ZnCd2Hg3S3Te3 [Cm] | r2SCAN+D4 (remark: doubtful: it includes the strain energy of another functional's geometry) | CdHgSTe–ZnHgSTe mixing energy (R3m endmembers as reference): -0.082 meV atom⁻¹